An N atom (in C9H24N3Zr; bonded to 2 C and Zr; accepting an H bond from O; one of 3 alike) of the adsorbed product of the step O-H* + Zr(NEtMe)4 → O-Zr(NEtMe)3* + HNEtMe on hydroxylated hexagonal La2O3(0001) (10.0 OH/nm²) (at a coverage of 0.83/nm²) was studied in r2SCAN ΔSCF on r2SCAN+rVV10 geometries (remark: not checked against measurements; one of several forms of this termination; the surface is metastable, as it has a lower form; the product may have lower forms; a little less sure, as it converged slowly), where its N 1s binding energy shift relative to N bonded to 2 C and Zr in gas-phase TEMAZ equals -1.51 eV and its final-state (screening) part of the N 1s shift (relative to N bonded to 2 C and Zr in gaseous Zr(NEtMe)4) equals -0.75 eV.
AlH(CH3) adsorbed on Al/Sc-terminated Al3Sc(111) precovered with 8.6 CH3 per nm² (1.16 nm² cell) was studied in rev-vdW-DF2 (remark: the layer rearranges into a higher form than its reference, and a lower one may exist), where its d_min(Al_ads-Al_surf) equals 2.57 Å, its nearest-neighbour Al_ads–Sc_surf distance equals 2.72 Å, its nearest-neighbour H_ads–Sc_surf distance equals 1.99 Å, its d(Al–C) in the adsorbate equals 1.97 Å, its d(C–H) in the adsorbate equals 1.10 Å and its d(Al–H) in the adsorbate equals 1.67 Å.
Within CCSD(T)//ωB97X-D3(BJ), the gas-phase dissociative electron attachment e⁻ + MoCpCl2 → MoCpCl⁻ + Cl (remark: not checked against measurements) is found to have a thermochemical reaction threshold ΔE(0 K) of 2.81 eV.
Si on Hf's site next to W on Hf's site in HfZrO4 (Pc) (polar orthorhombic phase, Hf and Zr in alternate (001) planes, charge 0, spin 1, about C1 symmetry, nucleus: Zr with 7 O at 2.11 to 2.30 Å, 3.36 Å from the atom with the most spin) was studied in HSE06 (remark: not checked against measurements), where its ⁹¹Zr quadrupole coupling constant CQ equals -41.0 MHz and its quadrupole asymmetry parameter equals 0.83.